DFT results

According to DFT-PBEsol, a (100) slab of monoclinic HfTiO4 (C2/m) (12.1 Å slab) has a surface energy of 0.95 J m-2.

According to DFT-PBEsol, a (010) slab of orthorhombic GeSi4C (Imm2) (5.5 Å slab) has a surface energy of 1.40 J m-2.

At the DFT-PBE level, a (110) slab of tetragonal CoNi2Cu (P4mm) (3.5 Å slab) shows a theoretical energy gap of 0.00 eV.

At the SevenNet-l3i5 (machine-learned potential) level, a (101) slab of tetragonal Ba3Sc2O6 (I4/mmm) (8.1 Å slab) shows a surface energy of 0.64 J m-2.

According to DFT-r2SCAN, the (11-20) surface of wurtzite MgSe (P63mc) (8.4 Å film) has an average nearest-neighbor distance of 2.514 Å, a film thickness t from the outermost nuclear positions of 6.628 Å and a smallest interatomic separation of 2.488 Å.

According to DFT-PBEsol, the (11-20) surface of CoAl3 (R-3m) (4.2 Å film) has a work function φ of 4.24 eV.

At the HSE06@PBE level, the (110) surface of chalcopyrite ZnSiP2 (I-42d) (13.4 Å film) shows an ionisation energy of 6.03 eV.

According to DFT (LDA), orthorhombic BaZrTe6 (Amm2) (remark: doubtful: it includes the strain energy of another functional's geometry) has a ΔHf of -0.71 eV atom⁻¹.